Computed values

According to r2SCAN on r2SCAN+rVV10 geometries, a surface Ti atom (bonded to 5 N, and to Cl of the adsorbate; 0.1 Å below the adsorbate-free surface's top heavy atom; one of 4 alike) beside the adsorbed product of the step Si2Cl6 → SiCl3* + SiCl3* (SiCl3 = trichlorosilyl) on pristine TiN (100) facet (coverage 0.86 per nm²) (remark: the product may have lower forms) has a ground-state q_Bader(Ti) of 1.86 e and a QTAIM charge of Ti in the presence of the core hole, including the hole's charge of 1.48 e.
At the r2SCAN on r2SCAN+rVV10 geometries level, a surface Ti atom (bonded to 6 O; 1.5 Å below the adsorbate-free surface's top heavy atom) beside intact adsorbed Hf(OMe)4 on anatase TiO2(001) hydroxylated to 4.7 terminal OH groups/nm² (coverage 0.78 per nm²) (remark: the real surface's full reconstruction is left out) shows a ground-state q_Bader(Ti) of 2.33 e and a QTAIM charge of Ti in the presence of the core hole, including the hole's charge of 2.13 e.
At the r²SCAN level, a Ti atom (bonded to 1 H at 2.04 Å, 3 N at 2.07 to 2.10 Å and 2 O at 2.16 to 2.38 Å; bonded to the added H; in the electrode's outer plane that the polarization points away from) at H on O's site (1.2 Å outside the electrode's outer plane that the polarization points away from) in a stack of TiN(111)/orthorhombic Hf0.5Zr0.5O2/TiN(111) stack with 5.6 additional O atoms per nm² (remark: one small model of the interface; the oxide has a head-to-head domain wall) shows a q_Bader(Ti) in the ground state of 1.65 e.